First-principles data

Q: What does hybrid DFT (HSE06) give for Hf on Al's site next to a vacancy of Al in wurtzite AlN (P63mc) (charge +1, spin 3/2, about Cs symmetry) (remark: the ground state is unsure)?
A: The net spin on all the Al atoms is 0.03 electrons, the net spin on all the Hf atoms is -0.01 electrons and the net spin on all the N atoms is 2.98 electrons.

Task: estimate the rev-vdW-DF2 result for solid Gd(thd)3(bipy) (molecular crystal, space group P1̄, Z = 2 in the primitive cell, hypothetical structure based on the Dy analogue).
Answer: mean Gd-O bond length 2.341 Å, mean Gd-N bond length 2.600 Å, shortest intermolecular H-H contact 2.03 Å, shortest intermolecular C-H contact 2.70 Å and shortest intermolecular C-C contact 3.39 Å

Q: What does RPBE give for N diffusion along the fcc-Ir (001) Σ5 twist grain boundary (remark: the same calculation in r2SCAN missed its lab check)?
A: The energy of the substitutional N above the most stable state of N there is 0.87 eV and the energy of the interstitial N above the most stable state of N there is 0.00 eV.

Task: estimate the r²SCAN+rVV10//rev-vdW-DF2 result for loss of one H from SiHOC(CF₃)(CHC(CF₃)(O))* to form SiOC(CF₃)(CHC(CF₃)(O))* and H* on rhodium (100) (remark: not checked against measurements).
Answer: reaction energy (each species adsorbed separately) -0.30 eV

Q: What does rev-vdW-DF2 give for H atom transfer from adsorbed CH₃CHCH₂ to the Al-terminated Ni₂Al₃(101̄1) surface, leaving CH₃CHCH*?
A: The C-H distance in the transition state (breaking bond) is 1.83 Å, the magnitude of the transition state's imaginary frequency (rigid slab) is 735 cm-1, the net Bader charge on the adsorbate in the transition state is -1.53 e and the zero-point correction to the forward barrier is -0.18 eV.

Q: What does HSE06 on r²SCAN geometries give for an O atom (bonded to 3 Ga; 2.72 Å from the defect) at interstitial H (charge -1; as H on metal; nearest metals Ga at 1.6 Å, Zn at 1.8 Å, Zn at 3.0 Å, Ga at 3.4 Å and Ga at 3.4 Å) in amorphous oxide of Ga and Zn in the atomic ratio 2:1 (remark: such values missed their lab check; a learned potential made the glass; usually not the lowest form at this charge)?
A: The quadrupole coupling C_Q of ¹⁷O is 5.98 MHz.

Q: What does ωB97M-V//r²SCAN+rVV10 give for pyridine adsorbed on chlorinated α-Al2O3(0001), with 5.1 terminal Cl and 5.1 bridging OH per nm² (coverage 0.73 per nm², reacted: C5H6N (with H from the surface, unbound)) (remark: not checked against measurements; other products may be lower)?
A: The reactive adsorption energy from the gas (negative if exothermic) is -1.82 eV.

Task: estimate the ωB97M-V/SMD//B3LYP-D4 result for aqueous-phase scission of the gallium–oxygen bond in GaCl₂(H₂O)-OGa(OH)₂(H₂O) (a molecular model for Ga₂O₃) by HF (microsolvated by 3 extra waters, 1 mol/L etchant, metal binds the entering ligand first) (remark: this method missed its lab check; the metal has fewer neighbors than in many solids, so may react far more easily than its film; the metal may hold too few waters; ωB97M-V's barriers on metals are below measured ones; forms with a further bridge, which can be much lower, were left out).
Answer: gas-phase electronic part of the Gibbs energy barrier at 25 °C 63.3 kJ/mol, continuum solvation part of the Gibbs energy barrier at 25 °C -49.5 kJ/mol, zero-point part of the Gibbs energy barrier at 25 °C 4.1 kJ/mol, thermal enthalpy part of the Gibbs energy barrier at 25 °C -2.7 kJ/mol and entropic (-TΔS) part of the Gibbs energy barrier at 25 °C 6.7 kJ/mol